## ZnTe (F-43m), Ge on Te's site, charge -2
r2SCAN results
distance between Ge and its 4 nearest Zn neighbours: 2.36 Å
Ge–Zn bond-stretching force constant (4 nearest Zn neighbours): 7.3 eV/Å²